Simulation summary

C-doped t-Hf0.5Zr0.5O2 (P42/nmc, 3.12% C on cation sites) (cell and ions relaxed to zero stress, single Zr16Hf15CO64 SQS cell) was studied in r²SCAN+rVV10 (remark: the tetragonal cell is distorted, and is tetragonal only on average), where its average QTAIM atomic charge of C equals 2.36 e, its average QTAIM atomic charge of Hf equals 2.74 e, its average QTAIM atomic charge of Zr equals 2.69 e and its average QTAIM atomic charge of O equals -1.35 e.
C-doped monoclinic HfO2 (P21/c) with 12.5% of cation sites substituted (cell and ions relaxed to zero stress, single Hf28C4O64 SQS cell) was studied in r²SCAN+rVV10, where its average QTAIM atomic charge of C equals 2.36 e, its average QTAIM atomic charge of Hf equals 2.72 e and its average QTAIM atomic charge of O equals -1.34 e.
antipolar orthorhombic (Pbca) ZrO2 doped with 12.5 cat.% C (cell and ions relaxed to zero stress, single Zr28C4O64 SQS cell) was studied in r²SCAN+rVV10, where its average QTAIM atomic charge of C equals 2.37 e, its average QTAIM atomic charge of Zr equals 2.67 e and its average QTAIM atomic charge of O equals -1.32 e.
Within r²SCAN+rVV10, C-doped t-HfO2 (P42/nmc, 6.25% C on cation sites) (cell and ions relaxed to zero stress, single Hf30C2O64 SQS cell) (remark: the tetragonal cell is distorted, and is tetragonal only on average) is found to have an average QTAIM atomic charge of C of 2.36 e, an average QTAIM atomic charge of Hf of 2.74 e and an average QTAIM atomic charge of O of -1.36 e.
Within r²SCAN+rVV10, Pca2₁ Hf0.5Zr0.5O2 with 6.25% C on the cation sites (cell and ions relaxed to zero stress, single Hf15Zr15C2O64 SQS cell) is found to have an average QTAIM atomic charge of C of 2.36 e, an average QTAIM atomic charge of Hf of 2.73 e, an average QTAIM atomic charge of Zr of 2.68 e and an average QTAIM atomic charge of O of -1.34 e.